Computed values

According to r²SCAN+rVV10, HfO2 in the polar orthorhombic Pca2_1 structure with Y replacing 12.5% and Si replacing 6.25% of the cations, charge-balanced by vacancies on 3.12% of the O sites (stress-free, one quasi-random Hf26Y4Si2O62 cell) (remark: the polar phase is strongly distorted) has an Y effective coordination number of 6.7, an average bond distance of Y to its bonded neighbors of 2.280 Å, a Hf effective coordination number of 6.3, an average bond distance of Hf to its bonded neighbors of 2.115 Å, a Si effective coordination number of 4.0 and an average bond distance of Si to its bonded neighbors of 1.664 Å.